DFT results

Formula  Space group  Case  Theory  Result
(100)-oriented pyrite-type CdSe$_{2}$ surface  No. 205  -  r2SCAN+rVV10  ionisation energy 5.2 eV
NiB4O7  Cmcm  (100) surface  r2SCAN+U  surface energy 0.9 J/m2
ZnTeO$_{4}$  No. 65  temperature: 300  DFT-r2SCAN  largest principal value of the r2SCAN BTE lattice thermal conductivity tensor at 300 K 22.74 W/m·K; isotopically pure average lattice thermal conductivity at 300 K (r2SCAN, BTE) 14.91 W/m·K; 4-phonon to total scattering rate ratio for heat-carrying modes (phonon BTE, r2SCAN, 300 K) 18.7 %; thermal-conductivity-weighted median phonon mean free path at 300 K from r2SCAN BTE calculations 35.6 nm; phononic thermal conductivity κ$_{ph}$ parallel to the crystallographic a axis at 300 K from the BTE at the r2SCAN level 16.20 W/m·K; κ$_{ph}$(300 K) parallel to b from the Peierls–Boltzmann equation at the r²SCAN level 4.97 W/m·K
CaPtBi  No. 216  -  DFT-r2SCAN  lowest plasma energy ħω_p over all polarisations 4.49 eV; middle principal plasma frequency normalised by the highest 1; solar-weighted absorptance of a planar surface 54 %; visible light transmittance of a film 10 nm thick 49 %; plasmonic figure of merit −ε′/ε″ at 633 nm 0.00; reflectance at 633 nm 29 %
CuNOF$_{4}$  No. 9  -  r2SCAN+rVV10  crystallographic density D$_{x}$ 3.32 g/cm^3; E$_{compound}$ − E$_{competing}$ phases 21 meV atom⁻¹; E$_{coh}$ per atom 3.36 eV atom⁻¹
RaSc$_{2}$O$_{4}$  No. 15  -  DFT-r2SCAN  volume per atom 14 A^3/atom
As2Te3  Pnn2  temperature: 300, bands: hse06, carriers: holes, doping: 19  phonons at Γ and the response to a field (r2SCAN+rVV10)  ε$_{static}$ as supplied to AMSET 19.4; effective polar phonon frequency in energy units 13 meV
In$_{7}$GaSe$_{8}$  No. 160  donors: 5, acceptors: 5, bias: 0.3  HSE06 with spin-orbit coupling, on the junction's k-mesh  calculated bandgap of the junction crystal including SOC 1.25 eV
(110)-oriented LuMgZn$_{2}$ surface  No. 225  -  DFT-r2SCAN  work function Φ 4.0 eV
GaVO$_{4}$  No. 13  -  r2SCANh  calculated band-gap energy 2.6 eV
Mg$_{2}$AsI$_{6}$Br  No. 12  -  an independent-particle absorption spectrum (r2SCAN, shifted to HSE06's gap)  calculated absorption onset relative to the band gap 0.01 eV; optical anisotropy Δn (589 nm) 0.225; n at 589 nm 2.37
BaLa$_{2}$N$_{6}$  No. 139  -  DFT-r2SCAN  total magnetic moment per atom 0.0 μB per atom